Calculated properties

PBEsol gives Mg$_{4}$SSe$_{2}$Te (space group I$\bar{4}$2m) a single-crystal elastic constant C33 of 56.74 GPa, a single-crystal elastic constant C44 of 22.03 GPa, a Poisson's ratio (Voigt–Reuss–Hill average) of 0.359, a longitudinal wave velocity of the polycrystalline aggregate of 4.548 km/s, a speed of sound (shear waves, polycrystal) of 2.132 km/s and a Θ$_{D}$ (elastic) of 238.9 K.

PBEsol gives Ti$_{2}$LaKO$_{6}$ (space group P4/mmm) a single-crystal elastic constant C33 of 352.6 GPa, a single-crystal elastic constant C44 of 99.26 GPa, a Poisson's ratio (Voigt–Reuss–Hill average) of 0.263, a longitudinal wave velocity of the polycrystalline aggregate of 7.994 km/s, a speed of sound (shear waves, polycrystal) of 4.535 km/s and a Θ$_{D}$ (elastic) of 659.6 K.

PBEsol gives AlZn$_{4}$Sc$_{5}$ (space group P4/mmm) a single-crystal elastic constant C33 of 110.4 GPa, a single-crystal elastic constant C44 of 77.97 GPa, a Poisson's ratio (Voigt–Reuss–Hill average) of 0.258, a longitudinal wave velocity of the polycrystalline aggregate of 5.610 km/s, a speed of sound (shear waves, polycrystal) of 3.205 km/s and a Θ$_{D}$ (elastic) of 403.5 K.

N12 gives CuBa$_{2}$LiO$_{4}$ (space group P4/mmm) a single-crystal elastic constant C33 of 170.6 GPa, a single-crystal elastic constant C44 of 45.83 GPa, a Poisson's ratio (Voigt–Reuss–Hill average) of 0.317, a longitudinal wave velocity of the polycrystalline aggregate of 4.945 km/s, a speed of sound (shear waves, polycrystal) of 2.561 km/s and a Θ$_{D}$ (elastic) of 346.8 K.

r2SCAN predicts that Hg$_{2}$Cd$_{3}$STe$_{4}$ (space group R3m) has a single-crystal elastic constant C33 of 70.64 GPa, a single-crystal elastic constant C44 of 12.00 GPa, a Poisson's ratio (Voigt–Reuss–Hill average) of 0.351, a longitudinal wave velocity of the polycrystalline aggregate of 3.101 km/s, a speed of sound (shear waves, polycrystal) of 1.486 km/s and a Θ$_{D}$ (elastic) of 154.6 K.

r2SCAN predicts that Sc2CrCo3 (space group R-3m) has a single-crystal elastic constant C33 of 313.4 GPa, a single-crystal elastic constant C44 of 44.62 GPa, a Poisson's ratio (Voigt–Reuss–Hill average) of 0.318, a longitudinal wave velocity of the polycrystalline aggregate of 6.360 km/s, a speed of sound (shear waves, polycrystal) of 3.285 km/s and a Θ$_{D}$ (elastic) of 461.2 K.

PBEsol gives Mn$_{8}$Ge (space group I4/mmm) a single-crystal elastic constant C33 of 360.5 GPa, a single-crystal elastic constant C44 of 182.1 GPa, a Poisson's ratio (Voigt–Reuss–Hill average) of 0.322, a longitudinal wave velocity of the polycrystalline aggregate of 6.896 km/s, a speed of sound (shear waves, polycrystal) of 3.533 km/s and a Θ$_{D}$ (elastic) of 534.3 K.

HISS gives CoNiCaC$_{2}$ (space group I$\bar{4}$m2) a single-crystal elastic constant C33 of 247.4 GPa, a single-crystal elastic constant C44 of 20.03 GPa, a Poisson's ratio (Voigt–Reuss–Hill average) of 0.306, a longitudinal wave velocity of the polycrystalline aggregate of 6.725 km/s, a speed of sound (shear waves, polycrystal) of 3.553 km/s and a Θ$_{D}$ (elastic) of 528.4 K.

PBEsol predicts that Co$_{2}$Cu$_{2}$In$_{3}$Sb$_{3}$ (space group P3m1) has a single-crystal elastic constant C33 of 127.1 GPa, a single-crystal elastic constant C44 of 48.61 GPa, a Poisson's ratio (Voigt–Reuss–Hill average) of 0.328, a longitudinal wave velocity of the polycrystalline aggregate of 4.103 km/s, a speed of sound (shear waves, polycrystal) of 2.078 km/s and a Θ$_{D}$ (elastic) of 260.2 K.

PBEsol predicts that IrV$_{7}$ (space group I4/mmm) has a single-crystal elastic constant C33 of 370.8 GPa, a single-crystal elastic constant C44 of 67.26 GPa, a Poisson's ratio (Voigt–Reuss–Hill average) of 0.338, a longitudinal wave velocity of the polycrystalline aggregate of 6.211 km/s, a speed of sound (shear waves, polycrystal) of 3.073 km/s and a Θ$_{D}$ (elastic) of 437.5 K.

HSE06 gives Nb3WMo4 (space group P4/mmm) a single-crystal elastic constant C33 of 452.0 GPa, a single-crystal elastic constant C44 of 65.31 GPa, a Poisson's ratio (Voigt–Reuss–Hill average) of 0.332, a longitudinal wave velocity of the polycrystalline aggregate of 5.929 km/s, a speed of sound (shear waves, polycrystal) of 2.974 km/s and a Θ$_{D}$ (elastic) of 392.1 K.

r²SCAN+rVV10 predicts that Sn$_{2}$Se$_{3}$ (space group R$\bar{3}$m) has a single-crystal elastic constant C33 of 29.46 GPa, a single-crystal elastic constant C44 of 10.46 GPa and a Poisson's ratio (Voigt–Reuss–Hill average) of 0.262.

PBEsol predicts that AlTi$_{3}$N$_{2}$ (space group P6$_{3}$/mmc) has a single-crystal elastic constant C33 of 340.1 GPa, a single-crystal elastic constant C44 of 146.8 GPa, a Poisson's ratio (Voigt–Reuss–Hill average) of 0.211, a longitudinal wave velocity of the polycrystalline aggregate of 8.860 km/s, a speed of sound (shear waves, polycrystal) of 5.359 km/s and a Θ$_{D}$ (elastic) of 777.5 K.

PBEsol gives Ru$_{3}$WAl$_{2}$Ti$_{2}$ (space group P4mm) a single-crystal elastic constant C33 of 281.6 GPa, a single-crystal elastic constant C44 of 91.51 GPa, a Poisson's ratio (Voigt–Reuss–Hill average) of 0.329, a longitudinal wave velocity of the polycrystalline aggregate of 5.939 km/s, a speed of sound (shear waves, polycrystal) of 3.001 km/s and a Θ$_{D}$ (elastic) of 414.4 K.

WC gives Sr2SiO4 (space group I4/mmm) a single-crystal elastic constant C33 of 252.4 GPa, a single-crystal elastic constant C44 of 74.27 GPa, a Poisson's ratio (Voigt–Reuss–Hill average) of 0.248, a longitudinal wave velocity of the polycrystalline aggregate of 6.893 km/s, a speed of sound (shear waves, polycrystal) of 3.987 km/s and a Θ$_{D}$ (elastic) of 576.0 K.

r2SCAN predicts that Au$_{2}$Zr$_{3}$ (space group I4/mmm) has a single-crystal elastic constant C33 of 156.5 GPa, a single-crystal elastic constant C44 of 72.44 GPa, a Poisson's ratio (Voigt–Reuss–Hill average) of 0.309, a longitudinal wave velocity of the polycrystalline aggregate of 4.175 km/s, a speed of sound (shear waves, polycrystal) of 2.193 km/s and a Θ$_{D}$ (elastic) of 266.3 K.